crystal; symmetry; system; theory; spectral width of the emission at T = 300 K (h⁺ capture, initial q = -2) [eV]
3C-carborundum; F-43m, cubic; Zn_Si center; HSE06; 0.36